Calculated properties

compound; symmetry; system; method; remark; magnetic moment [μB per atom]
Al5 Fe1 Y3; P-62m; -; PBEsol; not the ground state; 0.1
Pd7 V3; C2/m; ferromagnetic; LDA; -; 0.4